Computed values

Task: estimate the r2SCAN + dilute-defect thermodynamics result for orthorhombic HfSi (hafnium monosilicide) in Pnma (0.2 at.% excess Hf) (remark: this method missed its lab check on diffusion in compounds).
Answer: sum of effective vacancy formation and migration energies for Hf vacancy diffusion along b at 300 °C 7.72 eV, sum of effective vacancy formation and migration energies for Si vacancy diffusion along b at 300 °C 1.17 eV, Ea = E_f + Em for diffusion along [010] mediated by Hf antisite-vacancy pairs at 300 °C, effective value 1.93 eV, Q2V,eff (∥ b, 300 °C), E_f,2V + Em,2V 5.68 eV and effective Arrhenius activation energy at 300 °C for interstitial diffusion of Si along [010], defect formation included 8.57 eV